Calculated properties

Na2PbGeTe3Se (Cm, monoclinic) was studied in r2SCAN+rVV10, where its atomic volume equals 29.4 Å^3/atom.
CsCa2TaO5 (Immm, orthorhombic) was studied in DFT (PBEsol), where its bulk modulus B equals 116 GPa.